Computed values

gaseous diethylamine (HNEt2), C atom (bonded to 3 H and C; one of 2 alike), isolated gas-phase molecule by r2SCAN ΔSCF on r2SCAN+rVV10 geometries → C 1s photoelectron peak position on a vacuum-referenced binding-energy scale calibrated with one experimental line 290.54 eV, C 1s XPS peak shift in binding energy, referenced to C with 4 bonded H neighbours in CH4 vapour -0.30 eV, C 1s CLS in the initial-state approximation, relative to C bonded to 4 H in an isolated CH4 molecule 0.22 eV, screening term in ΔEB(C 1s) relative to C bound to 4 H in CH4(g) -0.52 eV